DFT results

| Compound | Functional | Remark | Hopping activation energy on the upper side of the step, on the terrace [eV] |
|---|---|---|---|
| single adatom of Ru at a step of type A (square microfacet) on Ru(0001), its edge row having Sb in every third site | PBEsol | the same calculation in r2SCAN+rVV10 missed its lab check on barriers; the adatom is metastable, as it's lower once it enters or rearranges the surface; a lower route may have been missed; functionals disagree on its spin; the added element's arrangement is assumed | 0.750 |